Crystal & Symmetry & Case & Functional & Remark & Result \\
\hline
YPdTl & P31m & neutral Pd-on-Tl antisite, 27-atom cell & r²SCAN+SOC & - & density of states within about 0.4 eV of the Fermi level 0.586 states/eV per atom \\
monoclinic CaPtAl$_{4}$ & P2$_{1}$/m & Zn-for-Al substitution (4-fold site), 1 of 16 replaced & r2SCAN meta-GGA & - & density of states within about 0.4 eV of the Fermi level 0.307 states/eV per atom \\
FeF2 & C2/m & (110) surface, 6.5 Å film & DFT (PBEsol) & not the ground state & magnetic moment 1.3 μB/atom \\
tetragonal Sc$_{3}$Au$_{2}$Cu & P4/mmm & - & HSE12 & - & density of states within about 0.2 eV of the Fermi level 0.453 states/eV per atom \\
stannite-type Cu$_{2}$ZnSiTe$_{4}$ & - & Nb-for-Zn substitution, 1 of 4 replaced & r²SCAN+D3(BJ)-ATM & - & substitution energy 2.0 eV \\
tetragonal Ga$_{4}$PAs$_{3}$ & P$\bar{4}$m2 & Si-for-P substitution, 1 of 4 replaced & HSE06 hybrid DFT & doubtful: it includes the strain energy of another functional's geometry & substitution energy 2.0 eV \\
monoclinic YLuW$_{2}$N$_{6}$ & C2/c & - & SevenNet-l3i5 (machine-learned potential) & - & bulk modulus 101 GPa \\
hexagonal yttrium indate & P6$_{3}$cm & Ca-for-Y substitution (site 2 of 2), 1 of 6 replaced & r2SCAN meta-GGA & - & lattice constant a 6.315 Å; lattice constant c 12.28 Å; mean distance from the doped site to its 7 nearest neighbours 2.449 Å; change in volume per atom 0.587 % \\